Simulation summary

Cu ad-cluster of 4 atoms on Si(111) with full H termination, one H to each top Si atom, unreacted with the surface by r2SCAN+rVV10 (remark: this method missed its lab check; rests on an intact structure that is metastable against reacting with the surface) → energy of the heaped or upright form less the flat-lying form 0.21 eV
cluster of 6 Pd atoms on Cu(100), unreacted with the surface by RPBE (remark: the same calculation in r2SCAN+rVV10 missed its lab check; a larger cell may hold a lower, longer shape) → energy of the heaped or upright form less the flat-lying form 0.80 eV
Ir_5 on one layer of hexagonal BN (h-BN), unreacted with the surface by rev-vdW-DF2 (remark: the same calculation in r2SCAN+rVV10 missed its lab check; the flat form isn't level) → energy of the heaped or upright form less the flat-lying form -0.77 eV
a 5-atom Ag cluster on Ir(111), unreacted with the surface by RPBE (remark: the same calculation in r2SCAN+rVV10 missed its lab check) → energy of the heaped or upright form less the flat-lying form 0.30 eV
cluster of 4 silver atoms on an octahedrally coordinated (1T) HfS2 monolayer, unreacted with the surface by rev-vdW-DF2 (remark: the same calculation in r2SCAN+rVV10 missed its lab check) → energy of the heaped or upright form less the flat-lying form -0.40 eV
5-atom Ta cluster on bare Ti-terminated TiN(111), unreacted with the surface by PBEsol (remark: the same calculation in r2SCAN+rVV10 missed its lab check; includes a change of the slab's own moment; the slab's magnetism may be an artefact) → energy of the heaped or upright form less the flat-lying form 1.01 eV
a 5-atom Ta cluster on bare MgO(100), unreacted with the surface by rev-vdW-DF2 (remark: the same calculation in r2SCAN+rVV10 missed its lab check; the program warned about an electronic state; the flat form isn't level) → energy of the heaped or upright form less the flat-lying form -2.36 eV
Ni_3 cluster on monolayer MoSe2, unreacted with the surface by rev-vdW-DF2 (remark: the same calculation in r2SCAN+rVV10 missed its lab check; rests on an intact structure that is metastable against reacting with the surface) → energy of the heaped or upright form less the flat-lying form 0.56 eV